First-principles data

Calculations on Cs₂PbBrCl₃ (I4mm) with r²SCAN+rVV10 shifted to the HSE06 gap yield an onset of direct absorption at 1 per μm of 3.27 eV, a calculated onset above band gap of 0.00 eV, an onset of direct absorption at 10 per μm of 4.20 eV, a direct absorption at 589 nm of 0.00 per μm and an efficiency of an ideal solar cell 0.5 μm thick by direct absorption of 2.4 %.
With r²SCAN shifted to the HSE06 gap, we obtain for HfSnO₄ (I4₁/a) an onset of direct absorption at 1 per μm of 4.93 eV, a calculated onset above band gap of 0.06 eV, an onset of direct absorption at 10 per μm of 5.51 eV, a direct absorption at 589 nm of 0.00 per μm and an efficiency of an ideal solar cell 0.5 μm thick by direct absorption of 0.0 %.
Calculations on Mg₃ReH₇ (P6₃/mmc) with r²SCAN shifted to the HSE06 gap yield an onset of direct absorption at 1 per μm of 3.79 eV, a calculated onset above band gap of 0.13 eV, an onset of direct absorption at 10 per μm of 3.96 eV, a direct absorption at 589 nm of 0.00 per μm and an efficiency of an ideal solar cell 0.5 μm thick by direct absorption of 0.3 %.
With r²SCAN shifted to the HSE06 gap, we obtain for LaBSe₃ (Pna2₁) an onset of direct absorption at 1 per μm of 2.87 eV, a calculated onset above band gap of 0.09 eV, an onset of direct absorption at 10 per μm of 3.23 eV, a direct absorption at 589 nm of 0.00 per μm and an efficiency of an ideal solar cell 0.5 μm thick by direct absorption of 5.9 %.
Calculations on Cs₃Tl₂Cl₉ (R-3c) with r²SCAN+rVV10 shifted to the HSE06 gap yield an onset of direct absorption at 1 per μm of 3.54 eV, a calculated onset above band gap of 0.16 eV, an onset of direct absorption at 10 per μm of 3.72 eV, a direct absorption at 589 nm of 0.00 per μm and an efficiency of an ideal solar cell 0.5 μm thick by direct absorption of 1.1 %.
With r²SCAN shifted to the HSE06 gap, we obtain for SrGaO(BO₃) (Pccn) an onset of direct absorption at 1 per μm of 6.25 eV, a calculated onset above band gap of 0.52 eV, an onset of direct absorption at 10 per μm of 6.91 eV, a direct absorption at 589 nm of 0.00 per μm and an efficiency of an ideal solar cell 0.5 μm thick by direct absorption of 0.0 %.
Calculations on CsTi₃O(PO₄)(P₂O₇)₂ (Cm) with r²SCAN shifted to the HSE06 gap yield an onset of direct absorption at 1 per μm of 4.78 eV, a calculated onset above band gap of 0.14 eV, an onset of direct absorption at 10 per μm of 4.87 eV, a direct absorption at 589 nm of 0.00 per μm and an efficiency of an ideal solar cell 0.5 μm thick by direct absorption of 0.0 %.
With r²SCAN+rVV10 shifted to the HSE06 gap, we obtain for SbF5 (I4/m) an onset of direct absorption at 1 per μm of 6.61 eV, a calculated onset above band gap of 0.36 eV, an onset of direct absorption at 10 per μm of 6.93 eV, a direct absorption at 589 nm of 0.00 per μm and an efficiency of an ideal solar cell 0.5 μm thick by direct absorption of 0.0 %.
Calculations on Y₃VO₆ (R-3) with r²SCAN+U shifted to the HSE06 gap yield an onset of direct absorption at 1 per μm of 3.20 eV, a calculated onset above band gap of 0.11 eV, an onset of direct absorption at 10 per μm of 5.80 eV, a direct absorption at 589 nm of 0.00 per μm and an efficiency of an ideal solar cell 0.5 μm thick by direct absorption of 1.6 %.
Calculations on TlAlF₄ (C2/c) with r²SCAN shifted to the HSE06 gap yield an onset of direct absorption at 1 per μm of 5.60 eV, a calculated onset above band gap of 0.10 eV, an onset of direct absorption at 10 per μm of 5.63 eV, a direct absorption at 589 nm of 0.00 per μm and an efficiency of an ideal solar cell 0.5 μm thick by direct absorption of 0.0 %.
With r²SCAN+U+rVV10 shifted to the HSE06 gap, we obtain for RbNaMnBr₄ (P2₁/m) an onset of direct absorption at 1 per μm of 4.86 eV, a calculated onset above band gap of 0.24 eV, an onset of direct absorption at 10 per μm of 5.59 eV, a direct absorption at 589 nm of 0.00 per μm and an efficiency of an ideal solar cell 0.5 μm thick by direct absorption of 0.0 %.
Calculations on Bi₃(TeO₆)(BO₃) (P6₃) with r²SCAN shifted to the HSE06 gap+SOC yield an onset of direct absorption at 1 per μm of 3.71 eV, a calculated onset above band gap of 0.13 eV, an onset of direct absorption at 10 per μm of 4.01 eV, a direct absorption at 589 nm of 0.00 per μm and an efficiency of an ideal solar cell 0.5 μm thick by direct absorption of 0.5 %.
Calculations on Rb₂LiPS₄ (Fddd) with r²SCAN+rVV10 shifted to the HSE06 gap yield an onset of direct absorption at 1 per μm of 4.12 eV, a calculated onset above band gap of 0.28 eV, an onset of direct absorption at 10 per μm of 5.02 eV, a direct absorption at 589 nm of 0.00 per μm and an efficiency of an ideal solar cell 0.5 μm thick by direct absorption of 0.0 %.
Calculations on C₂₄H₂₂CoN₈O₄S₂ (P-1) with r²SCAN+rVV10 shifted to the HSE06 gap yield an onset of direct absorption at 1 per μm of 3.11 eV, a calculated onset above band gap of 0.08 eV, an onset of direct absorption at 10 per μm of 5.04 eV, a direct absorption at 589 nm of 0.00 per μm and an efficiency of an ideal solar cell 0.5 μm thick by direct absorption of 2.5 %.
With r²SCAN+rVV10 shifted to the HSE06 gap, we obtain for C₁₀H₁₅Br₂Cl₃O (P2₁) an onset of direct absorption at 1 per μm of 5.32 eV, a calculated onset above band gap of 0.06 eV, an onset of direct absorption at 10 per μm of 5.43 eV, a direct absorption at 589 nm of 0.00 per μm and an efficiency of an ideal solar cell 0.5 μm thick by direct absorption of 0.0 %.
With r²SCAN+U+rVV10 shifted to the HSE06 gap, we obtain for CsHgVCl₆ (C2) an onset of direct absorption at 1 per μm of 3.09 eV, a calculated onset above band gap of 0.12 eV, an onset of direct absorption at 10 per μm of 4.19 eV, a direct absorption at 589 nm of 0.00 per μm and an efficiency of an ideal solar cell 0.5 μm thick by direct absorption of 1.8 %.